## amorphous Ge20Si12As5Se63
r²SCAN+rVV10 results
remark: a learned potential made the glass
harmonic heat capacity at 500 K: 0.339 J g⁻¹ K⁻¹
harmonic heat capacity at 600 K: 0.342 J g⁻¹ K⁻¹

## amorphous Si54Mg27B10Ca9 oxynitride with 23% N
r²SCAN+rVV10 results
remark: a learned potential made the glass
harmonic heat capacity at 500 K: 1.00 J g⁻¹ K⁻¹
harmonic heat capacity at 600 K: 1.06 J g⁻¹ K⁻¹